monoclinic HfO2 (P21/c), Vac(O) center, O site in a shell of 3 Hf, mean radius 2.08 Å, charge states +1 and 0 with net moments of 1 μB and 0 μB respectively, the 0 state being metastable
functional: DFT-r2SCAN
remark: the host also self-traps holes; such barriers missed their lab check, and real ones can be far lower
classical hole capture barrier at charge 0 from the configuration coordinate diagram: 1.46 eV
Marcus barrier for hole capture in charge state 0: 1.52 eV